Simulation summary

- monoclinic C2SO4F4 in P21/c, monoclinic, (110) slab: r2SCAN+rVV10 surface energy 0.11 J/m^2
- monoclinic Sr2SiTe2S2 in P21/m, monoclinic: r2SCAN+rVV10 net spin moment 0.00 μ_B/atom
- orthorhombic Ta2Ba2O7 in Cmcm, orthorhombic, K(Ba) center: r2SCAN, against HSE06's band edges donor level below the CBM 3.27 eV, acceptor ionization energy 1.13 eV, ionization energy of the deepest defect level, measured from the nearer band edge 1.13 eV
- chromatite (CrCaO4), (100) slab, no spin: r2SCAN meta-GGA ionisation energy 7.71 eV
- orthorhombic Cu32Ba16O31Se in Imm2, orthorhombic, (100) slab: r2SCAN meta-GGA surface energy 0.65 J/m^2
- rhombohedral PtSr4O6 in R-3c, rhombohedral, (12-32) slab: r2SCAN meta-GGA surface energy 1.19 J/m^2
- cubic Ga2Ti3N in P4132, cubic: DFT (PBEsol) calculated density 6.31 g/cm^3, energy above the convex hull of competing phases 47 meV per atom, total density of states (TDOS) at EF 0.73 per eV per atom
- triclinic ZnSnC8O8N12H20Cl4 in P1, triclinic, no spin: HSE06+D3 calculated Eg^dir 4.77 eV, calculated density 2.12 g/cm^3